Computed values

Calculations on BaTiO3 [Amm2] (+4.5% uniaxial strain along [100], other dimensions held) with PBE yield a lowest q = 0 optical phonon frequency ν_opt (minus sign if imaginary) of -271.9 cm⁻¹, an average high-frequency dielectric constant of 5.604 and an isotropically averaged refractive index n(λ → ∞) of 2.367. In experiments on unstrained BaTiO3 (P4mm), the electronic permittivity is 5.76 (square of refractive index). In experiments on unstrained BaTiO3 (orthorhombic, Amm2), the refractive index is 2.395 (at 589 nm, least principal value).
With PBE+D3(BJ), we obtain for orthorhombic SnGe (tin germanide) [Pmma] a lowest q = 0 optical phonon frequency ν_opt (minus sign if imaginary) of 44.55 cm⁻¹.
Calculations on trigonal In6PAs5 [P3m1] with r²SCAN yield a lowest q = 0 optical phonon frequency ν_opt (minus sign if imaginary) of 29.22 cm⁻¹.
Calculations on monoclinic GeSi3 [C2/m] (under an applied pressure of 4 GPa) with GFN1-xTB (tight binding) yield a lowest q = 0 optical phonon frequency ν_opt (minus sign if imaginary) of 69.23 cm⁻¹.
Calculations on tetragonal In3GaSe4 (indium gallium selenide) [I-42m] ((001)-plane biaxial strain: +1%, cell clamped out of plane) with LDA yield a lowest q = 0 optical phonon frequency ν_opt (minus sign if imaginary) of -35.68 cm⁻¹.
With PET-OMat-S (machine-learned potential), we obtain for tetragonal GdNaInHg intermetallic [P4/nmm] a lowest q = 0 optical phonon frequency ν_opt (minus sign if imaginary) of 25.72 cm⁻¹.
With SevenNet-0 (machine-learned potential), we obtain for tetragonal Ba2AuGaO4 (barium gold gallium oxide) [P4/mmm] a lowest q = 0 optical phonon frequency ν_opt (minus sign if imaginary) of -177.6 cm⁻¹.
With GFN1-xTB (tight binding), we obtain for wurtzite AlAs [P63mc] (-1% biaxial strain in the (10-10) plane) a lowest q = 0 optical phonon frequency ν_opt (minus sign if imaginary) of 32.29 cm⁻¹.
Calculations on Pd5CaSe [P4/mmm] with PBEsol yield a lowest q = 0 optical phonon frequency ν_opt (minus sign if imaginary) of 87.70 cm⁻¹.
With MACE-MPA-0 (machine-learned potential), we obtain for tetragonal BaSrNb2O6 (barium strontium niobium oxide) [P4/mmm] a lowest q = 0 optical phonon frequency ν_opt (minus sign if imaginary) of 46.95 cm⁻¹.
With PET-OMAD-S (machine-learned potential), we obtain for tetragonal HfTiO4 (hafnium titanium oxide) [I-4m2] (uniaxially strained by +2% along [001], zero transverse strain) a lowest q = 0 optical phonon frequency ν_opt (minus sign if imaginary) of -97.27 cm⁻¹.
Calculations on a sheet of AgBiPCl (-1% equibiaxial in-plane strain) with MACE-MPA-0 (machine-learned potential) yield a lowest q = 0 optical phonon frequency ν_opt (minus sign if imaginary) of -38.16 cm⁻¹.
Calculations on InAlPAs [R3m] with PBEsol yield a lowest q = 0 optical phonon frequency ν_opt (minus sign if imaginary) of 59.51 cm⁻¹.
With PBE, we obtain for cubic CaY intermetallic [Pm-3m] (-3% uniaxial deformation along [110]) a lowest q = 0 optical phonon frequency ν_opt (minus sign if imaginary) of 168.9 cm⁻¹.
With PBE+D3(BJ), we obtain for CuPt-ordered In2PAs a lowest q = 0 optical phonon frequency ν_opt (minus sign if imaginary) of 42.90 cm⁻¹.
With PET-MAD-S 1.6 (machine-learned potential), we obtain for ZnO (zinc oxide) (uniaxially strained by +1% along [11-20], zero transverse strain) a lowest q = 0 optical phonon frequency ν_opt (minus sign if imaginary) of 94.04 cm⁻¹.
With PBE, we obtain for NaSrP [P-62m] (+0.5% biaxial strain in the (0001) plane) a lowest q = 0 optical phonon frequency ν_opt (minus sign if imaginary) of 85.23 cm⁻¹.
With MACE-MPA-0 (machine-learned potential), we obtain for Ta2W2CN [P2/m] a lowest q = 0 optical phonon frequency ν_opt (minus sign if imaginary) of 73.75 cm⁻¹.
With PBEsol, we obtain for orthorhombic BaCaOS [Cmcm] a lowest q = 0 optical phonon frequency ν_opt (minus sign if imaginary) of -96.06 cm⁻¹, an average high-frequency dielectric constant of 4.767 and an isotropically averaged refractive index n(λ → ∞) of 2.183.
Calculations on hexagonal MnCoSn2 intermetallic [P6/mmm] with MACE-MPA-0 (machine-learned potential) yield a lowest q = 0 optical phonon frequency ν_opt (minus sign if imaginary) of 67.81 cm⁻¹.
Calculations on tetragonal PbCaTi2O6 (lead calcium titanium oxide) [I-42m] with MACE-MPA-0 (machine-learned potential) yield a lowest q = 0 optical phonon frequency ν_opt (minus sign if imaginary) of -132.8 cm⁻¹.
Calculations on CuAu-I ordered InGaAs2 [P-4m2] (-1.5% uniaxial strain along [110]) with PBE yield a lowest q = 0 optical phonon frequency ν_opt (minus sign if imaginary) of 58.57 cm⁻¹.
Calculations on HfSi3CGe3 [Pmm2] with PET-OMAD-S (machine-learned potential) yield a lowest q = 0 optical phonon frequency ν_opt (minus sign if imaginary) of 36.09 cm⁻¹.
Calculations on Fe3PtPd [P4mm] with MACE-MPA-0 (machine-learned potential) yield a lowest q = 0 optical phonon frequency ν_opt (minus sign if imaginary) of 51.34 cm⁻¹.